Calculated properties

crystal	symmetry	case	method	calculated optical absorption edge minus bandgap [eV]	refractive index at 589 nm	refractive-index anisotropy at 589 nm
Fe$_7$O$_4$(PO$_4$)$_4$	#2	gap: HSE06, wavelength: 589, thickness: 200	an independent-particle absorption spectrum (r2SCAN+U, shifted to HSE06's gap)	0.00	1.85	0.784